transition-state theory on HSE06-D3(BJ)//r2SCAN+rVV10 gives the reaction O-H* + Ru(PhEt)(Et-chd) → O-Ru(PhEt)(Et-chd·H)* (Ru(PhEt)(Et-chd) = (1-ethyl-1,4-cyclohexadiene)(ethylbenzene)ruthenium) at a full inhibitor layer of acetic acid (bound by AcOH + OH* → C2H3O2* + H2O; 3.4 per nm²), less one molecule per cell, on amorphous SiO2 with 4.1 OH per nm² (1.45 nm² cell, gas at 10 Pa) (remark: not checked against measurements; a spectator ligand has slipped on or left its metal; an unconfirmed saddle; crowded by its periodic images; one patch of a glass that a learned potential made; the slab has a lower form; with estimated vibrations) an Arrhenius activation energy of the reaction from the adsorbed state at 250 °C of 1.90 eV, a log10 of the surface reaction rate constant relative to the adsorbed state, k in s⁻¹, T = 250 °C of -5.3 and a log10(forward TOF / s⁻¹) at 250 °C, without the back reaction of -12.8.